At the PBEsol level, the band of the antisymmetric deformation of CH3 bonded to Al (2 modes per cell) at the reacting site after the step AlMe3 → AlMe2* + Me* on Ru(0001), with a quarter layer of O in hcp hollows (2×2) (1.0 nm² cell) (remark: not checked against measurements; the product may have lower forms) shows an infrared intensity (per cell, field normal to the surface) of 0.2 km/mol.
At the HSE06 level, silicon incorporated on the lanthanum sublattice next to fluorine incorporated on the oxygen sublattice in hexagonal La2O3 (charge +1, spin 1/2, on the O site with 6 La at a mean 2.73 Å, about C1 symmetry, nucleus: La with 7 O at 2.32 to 2.88 Å, 3.76 Å from the atom with the most spin) (remark: hardly checked against measurements for such a metal; this charge is never the stable one; the cell is far too small for this state; the orbital term is left out, and may be large; the isotropic part lacks core polarization) shows a principal ¹³⁹La hyperfine value (smallest in size) of 55.4 MHz, a principal ¹³⁹La hyperfine value (middle in size) of 61.3 MHz and a principal ¹³⁹La hyperfine value (largest in size) of 72.3 MHz.
At the r2SCAN level, the hydrogen interstitial next to fluorine incorporated on the oxygen sublattice in rhombohedral perovskite LaAlO3 (charge 0, atom: F with 1 Al at 1.85 Å, 1 O at 2.34 Å and 3 La at 2.35 to 3.13 Å, part of the defect) shows a Bader charge of F (ground state) of -0.88 e.
At the PBEsol on r²SCAN geometries level, potassium incorporated on the silicon sublattice in IrSi (space group Pnma) (element-rich limits at μi = μi(pure element) or where a vacancy formation energy reaches zero, other compounds neglected) (remark: not checked against measurements; may not be converged with the cell's size) shows a solution energy (Ir-rich, K from bulk K) of 4.75 eV and a solution energy (Si-rich, K from bulk K) of 6.20 eV.